First-principles data

According to GFN1-xTB (tight binding), SnSi11 (space group P3m1, #156) has a Voigt–Reuss–Hill shear modulus of 38.88 GPa, a VRH Young's modulus of 100.3 GPa, an elastic constant C11 of 134.8 GPa, an elastic constant C12 of 52.96 GPa, an elastic constant C13 of 46.43 GPa and an elastic constant C33 of 155.1 GPa.

According to PET-OMat-S (machine-learned potential), CoPdSi4 (space group P4/mmm, #123) has a Voigt–Reuss–Hill shear modulus of 43.04 GPa, a VRH Young's modulus of 116.5 GPa, an elastic constant C11 of 206.1 GPa, an elastic constant C12 of 81.47 GPa, an elastic constant C13 of 111.4 GPa and an elastic constant C33 of 171.3 GPa.

At the r2SCAN level, SnGe11 (space group P3m1) shows a Voigt–Reuss–Hill shear modulus of 48.14 GPa, a VRH Young's modulus of 116.3 GPa, an elastic constant C11 of 135.1 GPa, an elastic constant C12 of 37.12 GPa, an elastic constant C13 of 22.86 GPa and an elastic constant C33 of 160.6 GPa.

According to PBE, CoCl2 (space group I-42d, #122) (remark: not the ground state) has a Voigt–Reuss–Hill shear modulus of 4.76 GPa, a VRH Young's modulus of 11.71 GPa, an elastic constant C11 of 12.46 GPa, an elastic constant C12 of 0.69 GPa, an elastic constant C13 of 7.79 GPa and an elastic constant C33 of 16.15 GPa.

At the MACE-MPA-0+D3(BJ) (machine-learned potential) level, Li2TiTeO6 (space group R3, #146) shows a Voigt–Reuss–Hill shear modulus of 94.85 GPa, a VRH Young's modulus of 231.6 GPa, an elastic constant C11 of 252.0 GPa, an elastic constant C12 of 60.78 GPa, an elastic constant C13 of 90.63 GPa and an elastic constant C33 of 259.1 GPa.

According to PET-OMat-S (machine-learned potential), ScNaInHg (space group P4/nmm) has a Voigt–Reuss–Hill shear modulus of 21.18 GPa, a VRH Young's modulus of 54.97 GPa, an elastic constant C11 of 80.27 GPa, an elastic constant C12 of 16.36 GPa, an elastic constant C13 of 39.60 GPa and an elastic constant C33 of 56.21 GPa.

At the PET-OMat-S (machine-learned potential) level, GaAl2N3 (space group I-4m2) shows a Voigt–Reuss–Hill shear modulus of 117.6 GPa, a VRH Young's modulus of 290.5 GPa, an elastic constant C11 of 372.0 GPa, an elastic constant C12 of 41.24 GPa, an elastic constant C13 of 136.3 GPa and an elastic constant C33 of 275.6 GPa.

According to PET-OMat-S (machine-learned potential), Mg3Zn3TeS2Se3 (space group P31m, #157) has a Voigt–Reuss–Hill shear modulus of 20.02 GPa, a VRH Young's modulus of 53.02 GPa, an elastic constant C11 of 78.46 GPa, an elastic constant C12 of 38.75 GPa, an elastic constant C13 of 31.65 GPa and an elastic constant C33 of 92.23 GPa.